Calculated properties

ordered As2Se0.5S0.5 (P-3m1)
functional: r2SCAN+rVV10
theoretical density: 5.277 g/cm³
average distance from each atom to its closest neighbor: 2.540 Å
lattice constant a: 3.646 Å
c-axis length: 22.45 Å
average distance from the As site to its first coordination shell: 2.732 Å

Hf3Sn5C4S2O2 (Pm)
functional: DFT (PBEsol)
theoretical density: 8.279 g/cm³
average distance from each atom to its closest neighbor: 2.262 Å
lattice constant a: 6.192 Å
unit-cell edge length b: 3.421 Å
c-axis length: 12.43 Å
conventional-cell β: 104.2 deg

Ge2Pb3ZnO6 (P4mm)
functional: r2SCAN+rVV10
theoretical density: 7.661 g/cm³
average distance from each atom to its closest neighbor: 2.124 Å
lattice constant a: 3.811 Å
c-axis length: 13.85 Å
mean distance d_avg of the 4 nearest atoms from the Pb site: 2.290 Å

AgTlGeF6 (F-43m)
functional: DFT (PBEsol)
theoretical density: 5.487 g/cm³
average distance from each atom to its closest neighbor: 2.018 Å
lattice constant a: 8.452 Å
mean distance d_avg of the 6 nearest atoms from the Ag site: 2.403 Å

Co2ZrGe3 (I4/mmm)
functional: DFT (r2SCAN)
theoretical density: 7.802 g/cm³
average distance from each atom to its closest neighbor: 2.377 Å
lattice constant a: 3.916 Å
c-axis length: 23.71 Å
average distance from the Co site to its first coordination shell: 2.297 Å

AgBiTe (C2/c)
functional: DFT (r2SCAN)
theoretical density: 8.087 g/cm³
average distance from each atom to its closest neighbor: 2.810 Å
lattice constant a: 12.20 Å
unit-cell edge length b: 4.737 Å
c-axis length: 13.03 Å
conventional-cell β: 104.2 deg

IrB (P-6m2)
functional: DFT (r2SCAN)
theoretical density: 15.68 g/cm³
average distance from each atom to its closest neighbor: 2.211 Å
lattice constant a: 3.033 Å
c-axis length: 2.700 Å
mean distance d_avg of the 6 nearest atoms from the Ir site: 2.211 Å
observed: a = 2.815, c = 2.823 Å (WC type)

Fe3CoN4 (P-43m), +1.5% biaxial strain in the (001) plane
functional: DFT (r2SCAN)
theoretical density: 6.227 g/cm³
average distance from each atom to its closest neighbor: 1.824 Å
d_min(Fe–first shell): 1.818 Å
longest center-to-vertex distance in the Fe coordination polyhedron: 1.821 Å
lattice strain Δd/d_0 of the (001) planes: -1.922 %

Ge3S4Te2 (P3m1)
functional: r2SCAN+D3(BJ)
theoretical density: 4.998 g/cm³
average distance from each atom to its closest neighbor: 2.533 Å
lattice constant a: 3.455 Å
c-axis length: 19.33 Å
average distance from the Ge site to its first coordination shell: 2.408 Å

Y6ScInN8 (P2/m)
functional: DFT (r2SCAN)
theoretical density: 5.964 g/cm³
average distance from each atom to its closest neighbor: 2.391 Å
lattice constant a: 5.928 Å
unit-cell edge length b: 3.416 Å
c-axis length: 11.24 Å
conventional-cell β: 99.86 deg

CdAg3 (Pm-3m)
functional: DFT (r2SCAN)
theoretical density: 10.05 g/cm³
average distance from each atom to its closest neighbor: 2.942 Å
lattice constant a: 4.161 Å
mean distance d_avg of the 12 nearest atoms from the Cd site: 2.942 Å

Sn4CuPd2Co (P3m1)
functional: DFT (r2SCAN)
theoretical density: 8.926 g/cm³
average distance from each atom to its closest neighbor: 2.608 Å
lattice constant a: 4.051 Å
c-axis length: 10.61 Å
mean distance d_avg of the 8 nearest atoms from the Pd site: 2.734 Å

PdPtZr2 (P21/m)
functional: DFT (r2SCAN)
theoretical density: 10.53 g/cm³
average distance from each atom to its closest neighbor: 2.790 Å
lattice constant a: 5.478 Å
unit-cell edge length b: 4.315 Å
c-axis length: 6.792 Å
conventional-cell β: 108.1 deg

Ni3FeS4 (P-43m), +3% biaxial strain parallel to (001)
functional: DFT (PBEsol)
theoretical density: 4.474 g/cm³
average distance from each atom to its closest neighbor: 2.165 Å
d_min(Fe–first shell): 2.148 Å
longest center-to-vertex distance in the Fe coordination polyhedron: 2.148 Å
lattice strain Δd/d_0 of the (001) planes: -1.457 %

MgTl2P2 (P63/mmc)
functional: DFT (r2SCAN)
theoretical density: 6.809 g/cm³
average distance from each atom to its closest neighbor: 2.707 Å
lattice constant a: 4.024 Å
c-axis length: 17.22 Å
mean distance d_avg of the 4 nearest atoms from the Tl site: 2.746 Å

GaSeF (P63mc)
functional: DFT (PBEsol)
theoretical density: 5.864 g/cm³
average distance from each atom to its closest neighbor: 2.403 Å
lattice constant a: 3.896 Å
mean distance d_avg of the 3 nearest atoms from the Ga site: 2.358 Å